HSE06-D3(BJ)//r²SCAN+rVV10 predicts that the reaction CH3* → CH3(g) (desorption of a radical) at a surface Al atom on otherwise clean AlSb(110) (a neighbouring Sb bears nothing, 1.61 nm² cell) (remark: not checked against measurements) has a reaction energy for desorption of 1.87 eV. rev-vdW-DF2//r²SCAN+rVV10 gives the reaction Al(CH3)2* → AlCH3* + CH3(g) (desorption of a radical) at a surface As atom on otherwise unpassivated GaAs(110) surface (1.35 nm² cell) (remark: not checked against measurements) a reaction energy for desorption of 2.98 eV.